When WMo (Cmme) is calculated with MACE-MPA-0 (machine-learned potential), the formation energy is -0.01 eV/atom.
When InAlGa2As4 (Cm) is calculated with DFT-PBE, the formation energy is -0.33 eV/atom.